According to scalar-relativistic r²SCAN, a neutral Au atom interacting with a neutral Pb atom in vacuum (lowest-energy state found, ratio of the interatomic potential to the unscreened nuclear repulsion) (remark: not checked against measurements) has a screening function φ(0.45 Å) of 0.0404, a screening function φ(0.5 Å) of 0.0313, a screening function φ(0.6 Å) of 0.0199, a screening function φ(0.7 Å) of 0.0132, a screening function φ(0.8 Å) of 0.00892 and a screening function φ(0.9 Å) of 0.00615.
According to r²SCAN, an In atom (bonded to 6 O; 3.73 Å from the defect) at an O vacancy (charge 0; the missing O was bonded to 4 In; nearest metals In at 1.8 Å, In at 2.0 Å, In at 2.6 Å, In at 3.0 Å and In at 3.7 Å) in In2O3 with an amorphous structure (remark: such values missed their lab check, which had only other elements; a learned potential made the glass; it may ionize in a larger cell) has a ¹¹⁵In nuclear quadrupole coupling constant (C_Q) of -174 MHz and an electric field gradient asymmetry parameter of 0.73.